DFT results

formula & space group & system & method & remark & highest optical phonon frequency at Γ [1/cm] \\
\hline
CdZn3O4 & R3m & -2.4% biaxial strain in the (11-20) plane, other dimensions held & r²SCAN & without LO-TO splitting & 624 \\